Computed values

At the HSE06 hybrid DFT level, AlCoLa(001) (space group P2₁/c, #14) (10.1 Å slab) shows a density of states within about 0.2 eV of the Fermi level of 0.435 states/eV per atom.

According to DFT-LDA, Ag₅Al₂(110) (space group I4/mmm, #139) (10.8 Å slab) has a density of states within about 0.2 eV of the Fermi level of 0.338 states/eV per atom.

According to r2SCAN meta-GGA, the (110) surface of Pt3Ni7 (space group Pmm2) (4.2 Å film) has a density of states within about 0.2 eV of the Fermi level of 0.966 states/eV per atom, a spin polarisation near the Fermi level of -65.84 % and a largest spin moment on one atom of 1.104 μB.

According to mBEEF, ThCr2Si2-type Co₂Si₂Sr(100) (5.8 Å slab) has a density of states within about 0.2 eV of the Fermi level of 0.577 states/eV per atom.

At the r2SCAN meta-GGA level, Au (space group R-3m) shows a density of states within about 0.2 eV of the Fermi level of 0.278 states/eV per atom and a mean Fermi velocity of 13.67 10⁵ m/s.

At the r2SCAN+rVV10 level, the (11-20) surface of NiAgCu4Al2 (space group R3m) (8.3 Å film) (remark: doubtful) shows a density of states within about 0.2 eV of the Fermi level of 0.382 states/eV per atom.

According to HSE06 hybrid DFT, the (11-20) surface of PtPd2Au (space group C2/m) (5.6 Å film) has a density of states within about 0.2 eV of the Fermi level of 0.691 states/eV per atom.

At the r2SCAN+SOC level, Al₃AuY₄(110) (space group P4/mmm, #123) (10.1 Å slab) shows a density of states within about 0.2 eV of the Fermi level of 0.606 states/eV per atom.

According to r2SCAN meta-GGA, the (10-11) surface of VMo6 (space group R-3m) (7.5 Å film) has a density of states within about 0.2 eV of the Fermi level of 0.816 states/eV per atom.

According to SCAN+rVV10, a (001) slab of NiPd₄ (film thickness ~9 Å, {100}-oriented with respect to the parent cubic axes, Pt in place of the outermost Pd) has a density of states within about 0.2 eV of the Fermi level of 1.133 states/eV per atom, a spin polarisation near the Fermi level of -42.79 % and a largest spin moment on one atom of 1.051 μB.

According to HSE06 hybrid DFT, InPtSr(001) (space group P2₁3, #198) (10.5 Å slab) has a density of states within about 0.2 eV of the Fermi level of 0.406 states/eV per atom.

At the HSE06 hybrid DFT level, AuCuPtTi (space group I4̄m2, #119) (remark: doubtful: the average over energy may be far from the value at the Fermi level itself, and can even change the other way) shows a density of states within about 0.2 eV of the Fermi level of 0.324 states/eV per atom.

At the r2SCAN+rVV10 level, LiNbO3-type LiO₃Re(112̄0) (10.1 Å slab) shows a density of states within about 0.2 eV of the Fermi level of 0.406 states/eV per atom.

According to HSE06 hybrid DFT, GaIn₄Ti₅(101) (space group P4/mmm, #123) (11.6 Å slab) has a density of states within about 0.2 eV of the Fermi level of 0.571 states/eV per atom.

According to r2SCAN meta-GGA, Au₅Ga₂Ge₂(100) (space group C2/m, #12) (10.7 Å slab) has a density of states within about 0.2 eV of the Fermi level of 0.372 states/eV per atom.

According to r2SCAN+rVV10, LaPd₂Zr(110) (space group P4/mmm, #123) (9.5 Å slab) (remark: doubtful) has a density of states within about 0.2 eV of the Fermi level of 0.848 states/eV per atom.